Calculated properties

In the lab, GaAs (F-43m) shows a shear modulus of 46.6 GPa and a Young's modulus of 117 GPa. DFT (r2SCAN) gives wurtzite gallium arsenide in P6_3mc a shear modulus (VRH average) of 46.48 GPa, a modulus of elasticity (Hill average) of 115.3 GPa, an elastic tensor component C11 of 142.3 GPa, an elastic tensor component C12 of 47.49 GPa and an elastic tensor component C13 of 30.53 GPa.
MACE-MPA-0 (machine-learned potential) gives Ti4Si3Ge in Fmmm a shear modulus (VRH average) of 42.45 GPa, a modulus of elasticity (Hill average) of 113.8 GPa, an isotropic Poisson ratio (VRH) of 0.340, a longitudinal sound velocity vl (polycrystalline) of 6.010 km s⁻¹, a transverse sound velocity vt of the polycrystalline aggregate of 2.958 km s⁻¹ and an elastic Debye temperature θD of 401.8 K.
GFN1-xTB (tight binding) gives Ga2AlP2As in P3m1 a shear modulus (VRH average) of 35.16 GPa, a modulus of elasticity (Hill average) of 89.46 GPa, an elastic tensor component C11 of 120.4 GPa, an elastic tensor component C12 of 43.76 GPa, an elastic tensor component C13 of 34.27 GPa and an elastic tensor component C33 of 124.0 GPa.
MACE-MPA-0 (machine-learned potential) gives VGa2 in P6_422 (remark: doubtful: the cell is unstable against strain in DFT) a shear modulus (VRH average) of 43.33 GPa, a modulus of elasticity (Hill average) of 116.3 GPa, an elastic tensor component C11 of 199.7 GPa, an elastic tensor component C12 of 91.04 GPa, an elastic tensor component C13 of 69.15 GPa and an elastic tensor component C33 of 252.7 GPa.